Calculated properties

## Co₂Ga₃Mn (space group P4/mmm), P = 4 GPa
DFT-PBEsol results
change in volume: -2.146 %

## B6As (space group R-3m)
PBEsol+D3(BJ) results
volume: 9.0 Å³ per atom

## Ru₃W (space group Imm2)
WC results
computed band gap: 0.00 eV

## C2H8Cl2N4S2Zn (space group P-1)
HSE06+D3 results
computed smallest direct gap: 5.154 eV

## FeB (space group P-6m2), +1.5% uniaxial strain along [1-100], other dimensions held
WC results
density of states within about 0.2 eV of the Fermi level: 0.461 states/eV per atom
mean Fermi velocity: 3.520 10⁵ m/s

## CaIn₂O₆Sn (space group R-3)
DFT-PBEsol results
formation energy: -1.98 eV per atom

## AgHgKS₂ (space group C2/m), (010) plane strained biaxially by -3%
DFT-HSE06 results
computed band gap: 1.24 eV

## LiScInAl (space group Pmmm)
SCAN+rVV10 results
volume: 19.2 Å³ per atom

## Ag₂Cl₆InNa (space group R3)
DFT-PBEsol results
lowest optical phonon at the zone centre (negative if imaginary): 39.14 cm⁻¹
mean electronic relative permittivity: 3.804
long-wavelength refractive index (mean over directions): 1.950

## CdSnSeTe, sheet, +1% biaxial strain in its plane
DFT-r2SCAN results
energy relative to the unstrained cell: 1.067 meV/atom
mean in-plane stress, positive in tension: 0.502 N/m

## Ga₃MgRu₄ (space group R-3m)
DFT-r2SCAN results
remark: doubtful
formation energy: -0.24 eV per atom

## sodium hexafluoroiridate(IV) (space group P-31m), P = 15 GPa
rev-vdW-DF2 results
volume: 11.0 Å³ per atom

## IrPt₅ (space group C2/m), P = 16 GPa
HSE12 results
computed band gap: 0.00 eV

## Pd₃Rh (space group Pmmm)
PET-OMat-S (machine-learned potential) results
volume: 15.0 Å³ per atom

## BaYZn2Ga2 (space group P-3m1)
MS1 results
density of states within about 0.2 eV of the Fermi level: 0.418 states/eV per atom

## Li₈O₈PbSn (space group Amm2)
DFT-r2SCAN results
hole mass (harmonic mean over directions): 1.610 m_e

## C₈H₄As₂ (space group P2₁/c)
TASK results
remark: doubtful
electron effective mass: 1.99 electron masses

## Ag2AuSbTe4 (space group I-42m)
DFT-r2SCAN results
formation energy: -0.04 eV per atom

## Mn₅Ta₄Ti (space group P4/mmm)
r2SCAN-L results
volume: 14.0 Å³ per atom

## Co₂Fe₂Mn₃ (space group Fmmm), P = 1.5 GPa
DFT-PBEsol results
volume: 10.6 Å³ per atom

## Ag₂LiSb₂Yb (space group P-3m1), (0001) plane strained biaxially by +3%
DFT-HSE06 results
computed band gap: 0.00 eV

## AuLiO₄Sr₂ (space group P4/mmm)
DFT-PBEsol results
hole mass (harmonic mean over directions): 1.268 m_e

## Hf₂NiSi₂ (space group C2/m)
DFT-r2SCAN results
formation energy: -0.90 eV per atom

## Gd2CN2O2 (space group P-3m1), -0.8% biaxial strain in the (0001) plane
SevenNet-l3i5 (machine-learned potential) results
energy relative to the unstrained cell: 1.091 meV/atom
mean in-plane stress, positive in tension: -1.494 GPa

## PtSe₃Sn (space group C2/m)
v2-sregTM results
computed band gap: 1.00 eV

## Lu9ZnGa2 (space group Cmmm)
DFT-PBEsol results
remark: without LO-TO splitting
highest zone-center phonon: 153 cm⁻¹

## Ga5Al2N7 (space group Imm2), Imm2 order with 29% unlike pairs
DFT-r2SCAN results
electron effective mass: 0.22 electron masses

## HfS₄Se₂Ti₂ (space group Cm), P = 8 GPa
OFR2 results
density of states within about 0.2 eV of the Fermi level: 0.168 states/eV per atom

## Zr2InN (space group P63/mmc)
DFT-HSE06 results
computed band gap: 0.00 eV

## Al₃La₂Pd₄Si (space group P-4m2)
DFT-HSE06 results
computed band gap: 0.00 eV

## Ag₂S₃SnTeZn (space group Cm)
SG4 results
volume: 24.0 Å³ per atom

## GeSi₅Ti₃ (space group C2)
DFT-PBEsol results
computed band gap: 0.00 eV